DFT results

formula; space group; theory; remark; energy of formation [eV per atom]
MoTa₄V; I4/mmm, No. 139; MACE-MPA-0 (machine-learned potential); -; -0.05
Mg₅Rh₆Si; Cmmm, No. 65; DFT (r2SCAN); -; -0.64
BIr; Pnma, No. 62; hybrid DFT (HSE06); doubtful: it includes the strain energy of another functional's geometry; -0.33
Co₃Mo₂NiSi₆; Pm, No. 6; DFT (r2SCAN); -; -0.31